Compound & Space group & Method & Calculated band gap [eV] \\
\hline
Cu3NbTe2Se2 & Cmm2 & HSE06 & 1.60 \\
Mn-Fe-Zn compound MnFeZn4 & P4/mmm & r²SCAN & 0.00 \\
Ti6MoCo5 & Immm & r²SCAN & 0.00 \\
Ca2Co2Rh2IrB4 & Fmmm & r²SCAN & 0.00 \\
lanthanum zinc manganese oxide La2ZnMnO6 & C2/m & HSE06 & 3.46 \\
BaGa3 & P63/mmc & r²SCAN & 0.00 \\
Rb5O2Br & Cmcm & HSE06 & 1.67 \\
SrMn2Sb2 & P-3m1 & HSE06 & 0.87 \\